{"formula": "bond scission of adsorbed AlH3Cl that gives AlH3* and Cl* on molybdenum (110)", "xc": "harmonic transition-state theory on r2SCAN+rVV10//rev-vdW-DF2", "remark": "the same calculation in rev-vdW-DF2 missed its lab check on barriers; a bond is so stretched that an adsorbate may be little more than its pieces", "log10(k_1/s⁻¹), forward step, T = 200 °C": 8.7, "log10(k_1/s⁻¹), forward step, T = 300 °C": 9.3, "log10(k_1/s⁻¹), forward step, T = 400 °C": 9.7}